Simulation summary

hydrogen interstitial (H_i) in a-Ga-Sn-Zn-O with Ga:Sn:Zn = 1:2:4 (q = 0, d(H–Zn) = 1.90, 1.92, 2.22 Å, shortest d(H–O) = 2.29 Å) was studied in r²SCAN (remark: a learned potential made the glass), where its Bader charge on H equals -0.19 e.
one additional H atom incorporated in an amorphous Ta₇₅Si₂₅ matrix (one simulation box, in the deepest energy well, surrounded by Ta at 1.96, 1.96, 2.03 and 2.04 Å) was studied in r²SCAN (remark: a learned potential made the glass), where its H Bader charge equals -0.64 e, its estimated hydrogen partial volume v_H equals 2.6 Å³ and its displacement of the most displaced host atom (Si) equals 0.19 angstrom.